Simulation summary

According to r²SCAN+U, Sr3Fe2SnO9 [P-3m1, #164] has an ε′(633 nm) of 1.2 and an imaginary permittivity ε″ at 633 nm of 3.3.
At the r2SCAN level, CaIn [I4/mmm] shows an ε′(633 nm) of -7.8 and an imaginary permittivity ε″ at 633 nm of 15.
According to r2SCAN, Fe3GaSn2 [P6/mmm, #191] has an ε′(633 nm) of 10 and an imaginary permittivity ε″ at 633 nm of 23.
At the r2SCAN level, Rh4GaSi3 [R3, #146] shows an ε′(633 nm) of 12 and an imaginary permittivity ε″ at 633 nm of 11.
At the r2SCAN level, FeNiPd [I4mm, #107] shows an ε′(633 nm) of -10 and an imaginary permittivity ε″ at 633 nm of 24.
According to r²SCAN+rVV10, BaY2Se3 [P-3m1, #164] has an ε′(633 nm) of -1.6 and an imaginary permittivity ε″ at 633 nm of 1.3.
At the r2SCAN level, Ca2In7Sn2 [C2/m, #12] shows an ε′(633 nm) of -24 and an imaginary permittivity ε″ at 633 nm of 21.
According to r2SCAN, NbCo7 [Fm-3m] has an ε′(633 nm) of -7.0 and an imaginary permittivity ε″ at 633 nm of 34.
At the r2SCAN level, Laves phase Ti2Ni3Si shows an ε′(633 nm) of 0.08 and an imaginary permittivity ε″ at 633 nm of 25.
According to r2SCAN, MnNi4Pd [F-43m] has an ε′(633 nm) of -4.1 and an imaginary permittivity ε″ at 633 nm of 23.
According to r2SCAN, Pt2InS3 [P-3m1] has an ε′(633 nm) of 5.6 and an imaginary permittivity ε″ at 633 nm of 7.6.
At the r2SCAN level, Ba2Pd3P3 [Immm, #71] shows an ε′(633 nm) of 3.8 and an imaginary permittivity ε″ at 633 nm of 9.0.
At the r²SCAN+rVV10 level, YIn2GeTe4 [P2/m, #10] shows an ε′(633 nm) of 14 and an imaginary permittivity ε″ at 633 nm of 24.
At the r2SCAN level, BaAuInSn2 [Imm2] shows an ε′(633 nm) of 0.69 and an imaginary permittivity ε″ at 633 nm of 23.
At the r2SCAN level, Zr2Pt9Ge [P4/mmm, #123] shows an ε′(633 nm) of 13 and an imaginary permittivity ε″ at 633 nm of 33.
According to r2SCAN, Ni9Sn2S2 [I-4m2, #119] has an ε′(633 nm) of -13 and an imaginary permittivity ε″ at 633 nm of 18.
At the r2SCAN level, Zr2Pd2In [P4/mbm, #127] shows an ε′(633 nm) of 5.6 and an imaginary permittivity ε″ at 633 nm of 22.
According to r2SCAN, BaNiPdSb2 [I-4m2, #119] has an ε′(633 nm) of -1.6 and an imaginary permittivity ε″ at 633 nm of 11.
According to r2SCAN, Pd5Pt2Cu [I4/mmm] has an ε′(633 nm) of -20 and an imaginary permittivity ε″ at 633 nm of 19.
According to r2SCAN, Fe6Ge2B [P-62m, #189] has an ε′(633 nm) of -2.2 and an imaginary permittivity ε″ at 633 nm of 27.
According to r²SCAN+rVV10, La4IrTe2Se [P2/m, #10] has an ε′(633 nm) of 6.9 and an imaginary permittivity ε″ at 633 nm of 3.8.
According to r²SCAN+rVV10, Bi2Cu2ScO4Se2 [I4/mmm] has an ε′(633 nm) of 6.4 and an imaginary permittivity ε″ at 633 nm of 1.5.
At the r2SCAN level, Pt4ZnSi3 [Pm, #6] shows an ε′(633 nm) of 11 and an imaginary permittivity ε″ at 633 nm of 18.
According to r2SCAN, NbNiAu [C2/m, #12] has an ε′(633 nm) of 4.0 and an imaginary permittivity ε″ at 633 nm of 26.